Simulation summary

r2SCAN+U+rVV10 predicts that a Cu(NO3)2(113) slab (P41212, #92) has a γ_surf of 0.14 J/m².
r2SCAN meta-GGA predicts that a Mg2Zr3N5(001) slab (C2/m, #12) has a γ_surf of 1.65 J/m².